Calculated properties

tetragonal strontium titanium oxide [I4/mcm, no. 140], point defect Y_Ti, charge state -1 by r2SCAN (remark: such values missed their lab check, which had only other elements) => initial-state contribution to the Sr 3d XPS binding-energy shift from the pristine crystal, averaged over 2 atoms 3.4 Å from the defect centre 0.12 eV, initial-state contribution to the Sr 3d XPS binding-energy shift from the pristine crystal, averaged over 6 atoms 3.5 Å from the defect centre 0.01 eV, initial-state contribution to the Ti 2p XPS binding-energy shift from the pristine crystal, averaged over 3 atoms 3.9 Å from the defect centre -0.16 eV